r²SCAN+rVV10 predicts that the reaction O-H* + AsCl3 → O-AsCl2* + HCl (first ligand exchange) on hydroxylated monoclinic HfO₂(1̄11), with 2.3 terminal OH and 2.3 bridging OH per nm² (1.31 nm² cell) (remark: includes a rearrangement of the surface; the reference surface relaxed to a lower form; the surface rearranged as it relaxed) has a change in zero-point energy upon adsorption, before any reaction of 0.01 eV. r²SCAN+rVV10 gives the reaction SnH4(g) → SnH3* + H* (dissociative adsorption) at two top atoms that face each other across a trough (bare Si and bare Si) on otherwise H-terminated Si(110) (1.25 nm² cell) a ZPE(adsorbed state before reaction) − ZPE(separated reactants) of 0.01 eV and a change in the product's energy relative to the separated reactants on including ZPE of 0.08 eV. r²SCAN+rVV10 gives the reaction O-H* + Cr(acac)3 → O-Cr(acac)2* + Hacac (first ligand exchange) on α-cristobalite SiO₂(101) with 4.9 single Si-OH groups per nm² (1.63 nm² cell) (remark: a structure isn't fully relaxed) a ZPE(adsorbed state before reaction) − ZPE(separated reactants) of 0.00 eV and a ZPE contribution to the overall reaction energy, with reactants and products both at infinite separation of 0.00 eV. r²SCAN+rVV10 gives the etch step *Al + *NH2 + HCl(g) → *Al-Cl + NH3(g) (HCl turning NH2 into NH3; once the site has reacted with 1 HCl) on AlN(10-10), with one NH2 on each top Al and one H on each top N (0.93 nm² cell) a ΔE_ZPE of adsorption into the pre-reaction state of 0.03 eV. r²SCAN+rVV10 predicts that the etch step *Ga + *PH2 + HCl(g) → *Ga-Cl + PH3(g) (HCl turning PH2 into PH3; once the site has reacted with 2 HCl) on pristine GaP(110) surface (1.25 nm² cell) has a ZPE correction to E_ads before reaction of 0.05 eV and a ZPE(separated products) − ZPE(separated reactants) of -0.01 eV. r²SCAN+rVV10 gives the reaction Ga(C2H5)3(g) → Ga(C2H5)2* + C2H5* (dissociative adsorption; Ga(C2H5)2 goes to the As atom and C2H5 to the Ga atom) at two bonded surface atoms (bare Ga and bare As) on clean GaAs(110) surface (1.35 nm² cell) a ZPE(adsorbed state before reaction) − ZPE(separated reactants) of 0.00 eV and a change in the product's energy relative to the separated reactants on including ZPE of 0.01 eV. r²SCAN+rVV10 gives the etch step COF2(g) → COF (on 1 Ga and 1 O) + F (on 2 Zn), with the surface's O-Ga and In-O formed (COF2 breaking its C-F bond) on clean amorphous InGaZnO₄ surface (1.16 nm² cell) (remark: one patch of a glass that a learned potential made; the adsorbed state is a chemically bound adduct; the path starts from an adduct) a ΔE_ZPE of adsorption into the pre-reaction state of 0.08 eV. r²SCAN+rVV10 predicts that the reaction Mg(C5H5)2(g) + H* → MgC5H5* + C5H6(g) (exchange with a surface group; the molecule's C atom bonds to the surface group's H atom, and the rest of the molecule stays on the surface) at a surface N adatom on H-covered GaN(0001) with a 2×2 N-adatom reconstruction (1.05 nm² cell) (remark: a bond of the adsorbed molecule has already changed) has a ZPE(adsorbed state before reaction) − ZPE(separated reactants) of 0.00 eV. r²SCAN+rVV10 predicts that the etch step (*Ge)2(*SiH)Ge• + XeF2(g) → (*Ge)2(*SiH)GeF + XeF(g) (the dangling bond taking F from XeF2) on Si0.5Ge0.5(100)-(2×1), with one H on each dimer atom (1.22 nm² cell) (remark: one random arrangement of the alloy) has a ΔE_ZPE of adsorption into the pre-reaction state of 0.01 eV.